Simulation summary

Crystal	Symmetry	Case	Functional	Remark	Electron work function [eV]
Y₅RuAg₄	-	thin (101)-oriented layer, film thickness ~10 Å, plane indexed on the ordered lattice, Zn replacing the outermost Ag atoms	rev-vdW-DF2	-	3.60
ScAu₈Ga₂(001) surface	C2/m, no. 12	film thickness 6.5 Å	HSE06 hybrid DFT	-	4.39
CrCo₃	-	thin (0001)-oriented layer, around 8 angstroms thick, outermost cobalt swapped out for iridium	HSE12	doubtful: the run may have ended in a false, metastable or unconverged electronic or spin state	4.94
La₂Sb(100) surface	I4/mmm, no. 139	film thickness 9.1 Å	WC	-	2.15
TaSiP	-	(100) film, about 8 Å thick (on the ordered crystal's own axes), with V for the outermost Ta	PBEsol+SOC	-	4.98
Ra₂Sn(110) surface	Fm3̄m, no. 225	film thickness 9.0 Å	SCAN+rVV10	-	2.71
LaIrAuGa₂(100) surface	P4/nmm, no. 129	film thickness 8.6 Å	HSE06 hybrid DFT	-	3.65
ZrPdAg	I4mm	(110) surface, 12.3 Å film	mBEEF	-	4.27
La₃Al₂Sn₂(100) surface	Immm, no. 71	film thickness 4.4 Å	HSEsol	-	3.35
AuCoS₂(010) surface	P2/c, no. 13	film thickness 9.9 Å	r2SCAN+rVV10	-	5.12
Ca₅Pd₄Ag(101) surface	P4/mmm, no. 123	film thickness 6.9 Å	HISS	-	3.12
Rb₂NbCl₆(111) surface	Fm3̄m, no. 225	film thickness 5.7 Å	DFT (PBEsol)	-	3.92
ZrTiNbN₃(010) surface	C2/c, no. 15	film thickness 14.0 Å	HSE12s	-	2.80
Zr2Se	P63/mmc	(11-20) surface, 6.9 Å film	HSE06 hybrid DFT	-	3.54
Pd3AgTe	P21/m	(010) surface, 7.1 Å film	HISS	-	4.95
LaRhPdSbAs(100) surface	P4/nmm, no. 129	film thickness 17.9 Å	HSE12	-	4.26
CoSeS	P3m1, no. 156	isolated sheet, N = 3 layers	TM	doubtful	5.39
Ta₃Mo₂Rh	-	thin (010)-oriented layer, thickness ≈ 13 Å, indexed as {110} in the underlying cubic cell	DFT (PBEsol)	-	4.84
Pd₂In(110) surface	C2/m, no. 12	film thickness 11.1 Å	BEEF-vdW	-	4.54
Ir₅Rh(110) surface	Amm2, no. 38	film thickness 5.8 Å	BLYP	-	4.34
Fe5B2	Cmmm	(100) surface, 7.2 Å film	r2SCAN meta-GGA	-	4.13
V₅Mo₂(100) surface	C2/m, no. 12	film thickness 13.4 Å	DFT (PBEsol)	-	3.91
SrRh₂Ga₂(100) surface	I4/mmm, no. 139	film thickness 8.6 Å	DFT (PBEsol)	-	3.75
Fe₂CoNi₄(112̄0) surface	R3m, no. 160	film thickness 6.2 Å	r2SCAN meta-GGA	-	4.19
Zr₂PS₂	R3̄m, no. 166	isolated sheet, N = 2 layers	BEEF-vdW	-	5.78
Sc4Zn3Si	R-3m	(10-10) surface, 6.7 Å film	HSE06 hybrid DFT	-	3.53
Nb4InC2Se	P-6m2	(11-20) surface, 4.8 Å film	HSE06 hybrid DFT	-	3.86
LiSbS(010) surface	P2₁/m, no. 11	film thickness 15.2 Å	r2SCAN meta-GGA	-	4.31
Hf3Ti2C2N3	Imm2	(010) surface, 4.5 Å film	HSE12	-	2.23
Y₆PSe₃S₂(010) surface	C2/m, no. 12	film thickness 17.7 Å	BEEF-vdW	-	2.96
In₃AsS₂(001) surface	Immm, no. 71	film thickness 11.9 Å	DFT (PBEsol)	-	4.41
Hf₂CSb(112̄0) surface	R3̄m, no. 166	film thickness 6.8 Å	HSE06 hybrid DFT	-	3.95